Simulation summary

* monoclinic MgAg2SnTe3Se [Cm]: PBEsol mixing energy relative to MgAg2SnTe4 and MgAg2SnSe4 in the I-42m structure 4.872 meV/atom
* monoclinic MgAg2SnTeSe3 [Cm]: LDA (remark: doubtful: it includes the strain energy of another functional's geometry) mixing energy relative to MgAg2SnTe4 and MgAg2SnSe4 in the I-42m structure 4.858 meV/atom